Calculated properties

formula & system & method & remark & log10 of the equilibrium fractional coverage of the molecular (non-dissociated) precursor state at 250 °C, ignoring its reactions \\
\hline
O-terminated TiN(111) with 1 ML O on the sites of the next N layer and H on 1/3 of the O atoms & bis(cyclopentadienyl)cobalt adsorbed, in-plane cell area 0.93 nm², pressure of the gas 10 Pa & transition-state theory on rev-vdW-DF2//r2SCAN+rVV10 & not checked against measurements & -6.0 \\
non-crystalline Ta$_{2}$O$_{5}$ with 4.7 surface OH groups per square nanometer & aniline adsorbed, in-plane cell area 1.27 nm², pressure of the gas 10 Pa & transition-state theory on optB88-vdW//r2SCAN+rVV10 & not checked against measurements; one patch of a glass that a learned potential made; the slab has a lower form & -0.2 \\
β-Si$_{3}$N$_{4}$(0001) with 6.0 OH/nm² and 6.0 NH/nm² & HfCl4 adsorbed on a full inhibitor layer of (dimethylamino)trimethylsilane (bound by SiMe3(NMe2) + H* → SiC3H9* + C2H7N; 2.0 per nm²), in-plane cell area 1.50 nm², pressure of the gas 10 Pa & transition-state theory on rev-vdW-DF2//r2SCAN+rVV10 & not checked against measurements; the slab has a lower form; with estimated vibrations & -11.1 \\
non-crystalline SiO$_{2}$ with 4.1 surface OH groups per square nanometer & (1,3-cyclohexadiene)(p-cymene)ruthenium adsorbed on a full inhibitor layer of (dimethylamino)trimethylsilane (bound by SiMe3(NMe2) + H* → SiC3H9* + C2H7N; 2.8 per nm²), in-plane cell area 1.45 nm², pressure of the gas 10 Pa & transition-state theory on r2SCAN+rVV10 & not checked against measurements; one patch of a glass that a learned potential made; the slab has a lower form; with estimated vibrations & -9.3 \\